{"formula": "NaAg3Li4S4", "sg": "P-43m", "xc": "HSEsol", "remark": "doubtful: it includes the strain energy of another functional's geometry", "energy of mixing from NaLiS and AgLiS in the F-43m structure [meV/atom]": 1.374}